[Boltzmann equation in PET-MAD, on a structure that the potential relaxed and DFT didn't] Li2HfN2 [P-3m1], temperature: 300: mean lattice thermal conductivity at 300 K by the Boltzmann equation in a learned potential = 12.76 W/(m K), lattice thermal conductivity in its best direction at 300 K by the Boltzmann equation in a learned potential = 15.69 W/(m K), lattice thermal conductivity in its worst direction at 300 K by the Boltzmann equation in a learned potential = 6.89 W/(m K), ratio of the best direction's lattice thermal conductivity to the worst's at 300 K by the Boltzmann equation in a learned potential = 2.28, mean lattice thermal conductivity with one isotope of each element at 300 K by the Boltzmann equation in a learned potential = 12.98 W/(m K), mean width of the phonons, as a share of their frequency, at 300 K by the Boltzmann equation in a learned potential = 1.8 %
[Boltzmann equation in PET-MAD, on a structure that the potential relaxed and DFT didn't] α-ruthenium tetraphosphide, temperature: 300: mean lattice thermal conductivity at 300 K by the Boltzmann equation in a learned potential = 20.87 W/(m K), lattice thermal conductivity in its best direction at 300 K by the Boltzmann equation in a learned potential = 25.52 W/(m K), lattice thermal conductivity in its worst direction at 300 K by the Boltzmann equation in a learned potential = 18.44 W/(m K), ratio of the best direction's lattice thermal conductivity to the worst's at 300 K by the Boltzmann equation in a learned potential = 1.38, mean lattice thermal conductivity with one isotope of each element at 300 K by the Boltzmann equation in a learned potential = 21.71 W/(m K), mean width of the phonons, as a share of their frequency, at 300 K by the Boltzmann equation in a learned potential = 0.5 %
[Boltzmann equation in PET-MAD, on a structure that the potential relaxed and DFT didn't] rhombohedral Sc2ZnO4 [R3m], temperature: 300: mean lattice thermal conductivity at 300 K by the Boltzmann equation in a learned potential = 7.32 W/(m K), lattice thermal conductivity in its best direction at 300 K by the Boltzmann equation in a learned potential = 7.91 W/(m K), lattice thermal conductivity in its worst direction at 300 K by the Boltzmann equation in a learned potential = 6.15 W/(m K), ratio of the best direction's lattice thermal conductivity to the worst's at 300 K by the Boltzmann equation in a learned potential = 1.29, mean lattice thermal conductivity with one isotope of each element at 300 K by the Boltzmann equation in a learned potential = 7.40 W/(m K), mean width of the phonons, as a share of their frequency, at 300 K by the Boltzmann equation in a learned potential = 3.5 %
[Boltzmann equation in PET-MAD, on a structure that the potential relaxed and DFT didn't] Cs2MgSiO4 [Cmc21], temperature: 300: mean lattice thermal conductivity at 300 K by the Boltzmann equation in a learned potential = 1.47 W/(m K), lattice thermal conductivity in its best direction at 300 K by the Boltzmann equation in a learned potential = 2.20 W/(m K), lattice thermal conductivity in its worst direction at 300 K by the Boltzmann equation in a learned potential = 0.72 W/(m K), ratio of the best direction's lattice thermal conductivity to the worst's at 300 K by the Boltzmann equation in a learned potential = 3.06, mean lattice thermal conductivity with one isotope of each element at 300 K by the Boltzmann equation in a learned potential = 1.48 W/(m K), mean width of the phonons, as a share of their frequency, at 300 K by the Boltzmann equation in a learned potential = 3.4 %
[Boltzmann equation in PET-MAD, on a structure that the potential relaxed and DFT didn't] alpha-PbO2-type stannic oxide [Pbcn], temperature: 300: mean lattice thermal conductivity at 300 K by the Boltzmann equation in a learned potential = 27.71 W/(m K), lattice thermal conductivity in its best direction at 300 K by the Boltzmann equation in a learned potential = 30.95 W/(m K), lattice thermal conductivity in its worst direction at 300 K by the Boltzmann equation in a learned potential = 25.03 W/(m K), ratio of the best direction's lattice thermal conductivity to the worst's at 300 K by the Boltzmann equation in a learned potential = 1.24, mean lattice thermal conductivity with one isotope of each element at 300 K by the Boltzmann equation in a learned potential = 28.81 W/(m K), mean width of the phonons, as a share of their frequency, at 300 K by the Boltzmann equation in a learned potential = 0.7 % [measured: SnO2 (P42/mnm): thermal conductivity = 30.4 W/(m K) (328 K)]
[Boltzmann equation in PET-MAD, on a structure that the potential relaxed and DFT didn't] monoclinic Cd5Rb2O6 [P2/c], temperature: 300: mean lattice thermal conductivity at 300 K by the Boltzmann equation in a learned potential = 1.13 W/(m K), lattice thermal conductivity in its best direction at 300 K by the Boltzmann equation in a learned potential = 1.28 W/(m K), lattice thermal conductivity in its worst direction at 300 K by the Boltzmann equation in a learned potential = 1.04 W/(m K), ratio of the best direction's lattice thermal conductivity to the worst's at 300 K by the Boltzmann equation in a learned potential = 1.22, mean lattice thermal conductivity with one isotope of each element at 300 K by the Boltzmann equation in a learned potential = 1.13 W/(m K), mean width of the phonons, as a share of their frequency, at 300 K by the Boltzmann equation in a learned potential = 4.2 %
[Boltzmann equation in PET-MAD (on a structure that the potential relaxed and DFT didn't)] orthorhombic calcium metaplumbate (CaPbO3) [Cmcm], temperature: 300: mean lattice thermal conductivity at 300 K by the Boltzmann equation in a learned potential = 6.40 W/(m K), lattice thermal conductivity in its best direction at 300 K by the Boltzmann equation in a learned potential = 9.70 W/(m K), lattice thermal conductivity in its worst direction at 300 K by the Boltzmann equation in a learned potential = 3.60 W/(m K), ratio of the best direction's lattice thermal conductivity to the worst's at 300 K by the Boltzmann equation in a learned potential = 2.71, mean lattice thermal conductivity with one isotope of each element at 300 K by the Boltzmann equation in a learned potential = 6.40 W/(m K), mean width of the phonons, as a share of their frequency, at 300 K by the Boltzmann equation in a learned potential = 2.7 %
[Boltzmann equation in PET-MAD (on a structure that the potential relaxed and DFT didn't)] Rb2LiSbTe4 [I-42m], temperature: 300: mean lattice thermal conductivity at 300 K by the Boltzmann equation in a learned potential = 0.50 W/(m K), lattice thermal conductivity in its best direction at 300 K by the Boltzmann equation in a learned potential = 0.50 W/(m K), lattice thermal conductivity in its worst direction at 300 K by the Boltzmann equation in a learned potential = 0.40 W/(m K), ratio of the best direction's lattice thermal conductivity to the worst's at 300 K by the Boltzmann equation in a learned potential = 1.18, mean lattice thermal conductivity with one isotope of each element at 300 K by the Boltzmann equation in a learned potential = 0.50 W/(m K), mean width of the phonons, as a share of their frequency, at 300 K by the Boltzmann equation in a learned potential = 6.3 %